8-formula-unit BaTiO3 perovskite supercell with 1 Ta substituted for Ti and 1 N for O, lowest arrangement found, stress-free, space group Cm, pseudocubic axes a ≤ b ≤ c by PBEsol on r2SCAN+rVV10 geometries (remark: not checked against measurements) -> mean Born effective charge of N along a -2.26 e, mean Born effective charge of N along b -2.26 e, mean Born effective charge of N along c -6.61 e